VMnBe4 in F-43m by DFT (r2SCAN) → formation energy per atom -0.34 eV per atom
Ti5As6 in P-31m by the RPA on formation and cohesion (on PBEsol's orbitals) → RPA cohesive energy 4.35 eV per atom
CALYO (CaYAlO4) in C2/m by TASK → computed offset of the lowest direct gap above the band gap from the TASK meta-GGA 0.68 eV
Li6MgHfO6 in R3 by DFT (r2SCAN) → volume per atom 9.4 A^3/atom
Na2BiO3 in C2 by DFT (r2SCAN) → magnetic moment 0.00 Bohr magnetons per atom
HgNiF5 in C2/m by r2SCAN+U → ρ_calc 6.84 g/cm³, E_compound − E_competing phases 24 meV per atom
CsMnBr2Cl2 in R-3 by DFT (r2SCAN) → magnetic moment 0.67 Bohr magnetons per atom
cobalt difluoride (CoF2) in P-31m by r2SCAN+U → computed bandgap 3.82 eV
RbCo2F7 in Amm2 by r2SCAN+U → volume per atom 15.2 A^3/atom
YTi3(BO3)4 in R32 by DFT (r2SCAN) → computed smallest direct band-gap energy Eg,dir 0.71 eV
TaZnCN in P63mc by hybrid DFT (HSE06) → computed smallest direct band-gap energy Eg,dir 1.42 eV
Mn2Sb3O10 in C2/m by r2SCAN+rVV10 → ρ_calc 6.08 g/cm³, E_compound − E_competing phases 78 meV per atom, E_coh 4.64 eV per atom
CsLaRu2O7 in P4/mmm, metal: Li by DFT (r2SCAN) → reduction potential vs. Li 3.39 V, gravimetric lithium storage capacity in the initial reduction step 25 mAh/g
magnesium ferrite (MgFe2O4) in Cmcm by r2SCAN+rVV10 → magnetic moment 0.00 Bohr magnetons per atom [lab value: MgFe2O4 (spinel, Fd-3m): saturation moment per atom 0.157 μB (extrapolated to 0 K)]
NaCd2AlS4 in I-4 by HSEsol → volume per atom 23.5 A^3/atom
ZrAl2Si in I4/mmm by DFT-PBE → volume per atom 16.9 A^3/atom